Simulation summary

According to HSE06 on r2SCAN geometries, tungsten-doped SnO2 (space group P42/mnm) with 4.17% of the tin substituted (1.1×10²¹ dopant atoms/cm³) (without spin-orbit coupling, periodic arrangement of neutral dopant atoms, undoped bulk r2SCAN cell dimensions) (remark: not checked against measurements; dopant states pin the Fermi level, so the carrier count is an estimate) has a mean energy of the lowest minority-spin W d level in the conduction band (above the valence band edge) of 5.08 eV, a bottom of the lowest minority-spin W d level in the conduction band (above the valence band edge) of 5.05 eV, a top of the lowest minority-spin W d level in the conduction band (above the valence band edge) of 5.10 eV, a filling of the lowest minority-spin W d level in the conduction band of 0.0 % and a share on W of the lowest minority-spin W d level in the conduction band of 56 %.